Computed values

We ran DFT-r2SCAN on the Cr3Ga/BAs(001) interface and found that its interface energy is 1.64 J/m².